First-principles data

- orthorhombic Be15 S8 Se8 Sn1 (Fmm2): a fit to the RPA's screening (on r²SCAN's bands) inverse screening length 1.27 Å⁻¹
- defect stannite ZnGa2Se4 (I-42m): a fit to the RPA's screening (on r²SCAN's bands) inverse screening length 1.21 Å⁻¹
- As2Se2S (C2/m): a fit to the RPA's screening (on r²SCAN's bands) inverse screening length 1.22 Å⁻¹
- tetragonal Be1 Te2 Zn1 (P-4m2): a fit to the RPA's screening (on r²SCAN's bands) inverse screening length 1.20 Å⁻¹
- kesterite Ag2ZnSiSe4: a fit to the RPA's screening (on r²SCAN's bands) inverse screening length 1.22 Å⁻¹
- orthorhombic Ge1 Mg1 O3 (Pbca): a fit to the RPA's screening (on r²SCAN's bands) inverse screening length 1.39 Å⁻¹
- orthorhombic Ge1 Se6 Si2 (Ibam): a fit to the RPA's screening (on r²SCAN's bands) inverse screening length 1.16 Å⁻¹
- monoclinic S1 Sc2 Se2 (C2/m): a fit to the RPA's screening (on r²SCAN's bands) inverse screening length 1.26 Å⁻¹
- orthorhombic C4 N4 Te1 (P212121): a fit to the RPA's screening (on r²SCAN's bands) inverse screening length 1.23 Å⁻¹
- tetragonal Al2 C1 S1 (I-42d): a fit to the RPA's screening (on r²SCAN's bands) inverse screening length 1.29 Å⁻¹
- BiTaO4 (P-1): a fit to the RPA's screening (on r²SCAN's bands) inverse screening length 1.36 Å⁻¹
- La2Sb3O9H3 (Pnma): a fit to the RPA's screening (on r²SCAN's bands) inverse screening length 1.33 Å⁻¹